Computed values

With DFT-r2SCAN, we obtain for interstitial N at the perfect 60° dislocation in elemental silicon (Fd-3m, no. 227) (Burgers vector 1/2⟨110⟩, line along ⟨110⟩, glide plane (111), core structure: glide set, with a 5/7 ring and its core atoms paired along the line, one defect per 15.4 Å of line) a dNN(N), bulk, q = 0 of 1.72 Å, a q_Löwdin(N), bulk, defect charge 0 of -0.94 e, a Hirshfeld moment on the N atom in the bulk crystal (q = 0) of 0.04 μ_B and a relaxation volume in the bulk, charge state 0 of 4.6 Å³. With transition-state theory with Eckart tunneling on ωB97M-V//ωB97X-D3(BJ), we obtain for RhH(CO)3 + NH3 → RhH2(NH2)(CO)3 (gas phase, oxidative addition) (remark: this method missed its lab check on rates; may be far slower at low pressure) a base-10 logarithm of the high-pressure-limit probability of reaction per collision at 100 °C of -25.0, a base-10 logarithm of the high-pressure-limit probability of reaction per collision at 200 °C of -20.6, a base-10 logarithm of the high-pressure-limit probability of reaction per collision at 300 °C of -17.7 and a base-10 logarithm of the high-pressure-limit probability of reaction per collision at 400 °C of -15.6. With rev-vdW-DF2//r2SCAN+rVV10, we obtain for the reaction [C2H3O2]* + HfCl4 → Cl* + [C2H3O2]HfCl3* at a full inhibitor layer of acetic acid (bound by AcOH → C2H3O2* + ½ H2; 7.6 per nm²), less one molecule per cell, on clean Ru(0001) (1.57 nm² cell) (remark: not checked against measurements; a higher saddle may lie on the way) an apparent activation energy relative to the separated reactants of -0.28 eV and a reaction barrier from the adsorbed state of 0.54 eV. Calculations on an O atom (in C2H6InO3; bonded to O and In; accepting an H bond from O) of the adsorbed product of the step O-InMe2* + O3 → O-InMe(OOOMe)* (earlier: InMe3 binds at O-H and loses Me as CH4) on hydroxylated α-cristobalite SiO2(101) (single silanols, 4.9 OH/nm²) (coverage 0.61 per nm²) with HSE06 ΔSCF on r2SCAN+rVV10 geometries (remark: not checked against measurements; the product may have lower forms) yield an O 1s BE shift (reference: O attached to O in O3 vapor) of -3.76 eV. With CCSD(T)//ωB97X-D3(BJ), we obtain for MoI3 → MoI2 + I (gas phase) (remark: not checked against measurements) a bond dissociation energy at 0 K of 2.56 eV. With r2SCAN-D4//ωB97X-D3(BJ), we obtain for the product complex of the gas-phase protolysis Ni(CH2CHCH2)Cp + CH3OH → Ni(CH2CHCH2)(CH3O) + CpH (singlet) (remark: not checked against measurements) a relative enthalpy at 298 K (vs. separated reactants) of 48.3 kJ/mol. Calculations on a P(O) center in indium gallium zinc oxide (P2/m, no. 10) (with its cations ordered, on the O site with 2 Ga + 2 Zn neighbours at a mean 2.03 Å, net spin 0 μB at charge +1 and 1 μB at charge 0, in a metastable form at charge +1) with DFT-HSE06 (remark: one charge is never the lowest (negative U)) yield a (+/0) CTL above the VBM of 2.24 eV and a (+/0) CTL below the CBM of 0.78 eV. With RPBE on r2SCAN geometries, we obtain for interstitial Mo diffusion in tungsten silicide (I4/mmm, no. 139) (remark: not checked against measurements) a migration barrier within the (001) plane of 1.38 eV and an upper-bound activation energy for migration in three dimensions of 2.28 eV. Calculations on Mo6SbS8 (R-3, no. 148) (r2SCAN structure) with DFT-r2SCAN yield a product of bulk resistivity and electron mean free path for current along a, with constant mean free path of 67.7 ×10⁻¹⁶ Ω m², a c-axis ρ₀λ figure of merit in the constant-mean-free-path approximation of 25.6 ×10⁻¹⁶ Ω m² and a ρ×λ figure of merit (constant mean free path, from the isotropic average of the conductivity tensor) of 43.7 ×10⁻¹⁶ Ω m². With r2SCAN on HSE06 geometries, we obtain for interstitial Fe in monoclinic HfO2 (P21/c) (charge +3, spin 3/2, about Ci symmetry, nucleus: O with 3 Hf at 2.07 to 2.08 Å, 3.63 Å from the atom with the most spin, mean of 2 alike) (remark: the sign means little, as η is near 1) a ¹⁷O quadrupolar coupling constant CQ of 0.65 MHz. With DFT (LDA), we obtain for ZrO2 in the monoclinic P21/c phase with cation-site fractions of 12.5% Gd and 6.25% Si and a compensating O-site vacancy fraction of 3.12% (stress-free, one quasi-random Zr26Gd4Si2O62 cell) (remark: not checked against measurements) a pseudocubic short-axis length of 5.146 Å, a second-longest pseudocubic lattice parameter of 5.166 Å and a longest pseudocubic lattice parameter of 5.281 Å. Calculations on W(CO)6 adsorbed on a full inhibitor layer of aniline (bound by aniline + OH* → C6H6N* + H2O; 4.5 per nm²), less one molecule per cell, on amorphous Al2O3 with 7.2 OH per nm² (1.11 nm² cell) with transition-state theory on HSE06-D3(BJ)//r2SCAN+rVV10 (remark: not checked against measurements; one patch of a glass that a learned potential made; the slab has a lower form; with estimated vibrations) yield an Arrhenius Ea for molecular desorption at 250 °C of 0.49 eV, a lg(k_des/s⁻¹), molecular desorption, T = 150 °C of 10.7, a lg(k_des/s⁻¹), molecular desorption, T = 250 °C of 11.9 and a lg(k_des/s⁻¹), molecular desorption, T = 350 °C of 12.6. Calculations on a Ga atom (bonded to 4 O and 1 H; to 5 O without the defect; 1.82 Å from the defect) at an O vacancy holding one H (charge +1; as H on metal; the missing O was bonded to 2 Ga and 1 Zn; nearest metals Ga at 1.7 Å, Ga at 1.9 Å, Zn at 2.0 Å, In at 3.2 Å and Zn at 3.4 Å) in amorphous In-Ga-Zn oxide (In:Ga:Zn = 1:1:2) with DFT-r2SCAN (remark: such values missed their lab check; a learned potential made the glass) yield a nuclear quadrupole coupling constant C_Q of ⁷¹Ga of 40.6 MHz and an electric field gradient asymmetry parameter of 0.15. Calculations on the H*-assisted removal of one ligand from Cu(acac)2* as Hacac* to leave Cu(acac)* on Cu(111) (Hacac: acetylacetone (enol), acac: acetylacetonate) with RPBE//rev-vdW-DF2 (remark: this method puts whole depositions too far uphill) yield a ΔE_rxn (species adsorbed separately) of -0.96 eV. With ωB97M-V/SMD//B3LYP-D4, we obtain for the second intermediate in the aqueous cleavage of the Ta-O bond of TaO(OH)2-OTaO(OH)2 (a cluster model of Ta2O5) by two HF (3 further explicit waters, etchant at 1 mol/L, its parts already together, a path on which the metal first binds the new group; at this point: with the bond whole and a new group other than water on the metal) a Ta(central)–O(leaving) Wiberg index of 0.67, an intrinsic atomic orbital (IAO) charge on the Ta center of 1.96 e and an IAO charge on the leaving O of -0.81 e. Calculations on a free-standing (111) film of 5 cation layers cut from cubic (Fm-3m) ZrO2 (at +1.5% biaxial strain, bare, held to its symmetry) with r2SCAN+rVV10 (remark: the same calculation in HSE06 missed its lab check; keeps its phase only while its symmetry is held; the k-mesh can miss a band edge) yield a mean bulk-based ionization potential (IP) of the top and bottom surfaces of 7.05 eV. With transition-state theory on HSE06-D3(BJ)//r2SCAN+rVV10 with a ωB97M-V cluster correction, we obtain for the reaction SiH3Cl(g) → SiH2Cl* + H* (dissociative adsorption) at the two atoms of one dimer (bare Ge and bare Ge) on otherwise hydrogen-covered germanium (001)-(2×1) surface (2.56 nm² cell) (remark: r2SCAN+rVV10 missed its lab check on barriers) a log10 of the reaction rate per free site in s⁻¹ from the gas at 1 Torr and 300 °C of 0.2, a log10 of the reaction rate per free site in s⁻¹ from the gas at 1 Torr and 400 °C of 0.5, a log10 of the reaction rate per free site in s⁻¹ from the gas at 1 Torr and 500 °C of 0.7, a log₁₀ of the first-order rate constant for reaction from the adsorbed state, in s⁻¹, at 300 °C of 6.2, a log₁₀ of the first-order rate constant for reaction from the adsorbed state, in s⁻¹, at 400 °C of 7.1 and a log₁₀ of the first-order rate constant for reaction from the adsorbed state, in s⁻¹, at 500 °C of 7.7. With DFT-HSE06, we obtain for hydrogen interstitial (H_i) in a-In-Ga-Zn-O with In:Ga:Zn = 2:3:1 (174-atom sample no. 8) (remark: a learned potential made the glass; the activation energy is too high, to judge by measurements) a long-range Em from the lowest-energy site in the +1 charge state of 1.39 eV. Calculations on the elementary step SiHCl* + * → SiCl* + H* on Mo5Si3(110) with Si termination with RPBE//rev-vdW-DF2 yield an energy barrier for the surface reaction from the adsorbed initial state of 0.40 eV. Calculations on interstitial H near the interface of Si3N4 on Si(001) (0.2 Å into the Si from interface 2, bonded to 1 N at charge +1, bonded to 1 Si at charge -1) with DFT-HSE06 (remark: one site in one model; a metastable level; includes a wider rearrangement of the stack; this method missed its lab check) yield a vertical charge transition level above the Si VBM (charge 0 → -1) of 0.32 eV, an E_rel (q: 0 → -1, after the vertical transition) of 0.32 eV and a ΔQ between the relaxed geometries of charge states 0 and -1 of 1.4 amu^½ Å. With r2SCAN with HSE06 band edges, we obtain for a B(O) center in magnesium aluminium oxide spinel (remark: the host's gap may be too narrow) a (0/-) CTL above the VBM of 5.47 eV, a (0/-) CTL below the CBM of 1.71 eV, a (-/2-) CTL above the VBM of 6.28 eV and a (-/2-) CTL below the CBM of 0.91 eV. With r2SCAN + Landauer transport, we obtain for the Ta-decorated Σ5 (310)[001] symmetric tilt grain boundary in bcc Mo (substituting for Mo, 3.19 solute atoms per nm²) (remark: this method missed its lab check on pure metals' clean boundaries; the solute hardly binds there; the solute's site lies off the boundary plane; may not be converged) a ΔγGB (specific resistance change from the clean GB) of 0.080 fΩ m², a specific resistance of 0.748 fΩ m², an average electron reflection coefficient of 47.9 % and a G/A (Landauer) of 0.6400 ×10¹⁵ S/m². Calculations on the aqueous cleavage of the Al-N bond of Al(OH)2(H2O)-NHAl(OH)2(H2O) (a cluster model of AlN) by NH3 (3 further explicit waters, etchant at 1 mol/L, a path on which the metal first binds the new group) with B3LYP-D4/C-PCM (remark: this method missed its lab check; the metal has fewer neighbors than in many solids, so may react far more easily than its film; the metal may hold too few waters; ωB97M-V's barriers on metals are below measured ones; forms with a further bridge, which can be much lower, were left out) yield a G(top) − G(bottom) at 25 °C for the two points that set the ωB97M-V barrier of 72.2 kJ/mol. Calculations on the gas-phase reaction SiCl2(NH3) → SiCl2 + NH3 with ωB97M-V//PBE0-D3(BJ) (remark: not checked against measurements) yield a bond strength as the dissociation enthalpy at T = 298 K of 86.0 kJ/mol, a reaction Gibbs energy, ΔrG, at T = 298 K and p = 1 bar of 45 kJ/mol, a reaction Gibbs energy, ΔrG, at T = 500 K and p = 1 bar of 16 kJ/mol and a reaction Gibbs energy, ΔrG, at T = 700 K and p = 1 bar of -11 kJ/mol.